a C vacancy with added 3 H near the interface of SiO2 on the polar faces of 4H-SiC, 3.8 Å into the 4H-SiC from interface 1, the Si face, (0001), of 4H-SiC against SiO2 | TASK (remark: one site in one model; a metastable level in HSE06; the same calculation in HSE06 missed its lab check) | defect level (+3/+2) above EV of 4H-SiC: 0.70 eV
interstitial carbon near the 4H-SiC(0001)/Al2O3 interface, 1.7 Å into the 4H-SiC from interface 2, the C face, (000-1), of 4H-SiC against Al2O3, bonded to 2 C at charge +2, bonded to 2 C + 1 Si at charge -2 | HISS (remark: one site in one model; includes a wider rearrangement of the stack; the defect moves or rebonds away from this site; not converged with the cell's size; the same calculation in HSE06 missed its lab check) | defect level (+2/0) above EV of 4H-SiC: 1.33 eV | defect level (0/-1) above EV of 4H-SiC: 1.88 eV | defect level (-1/-2) above EV of 4H-SiC: 3.16 eV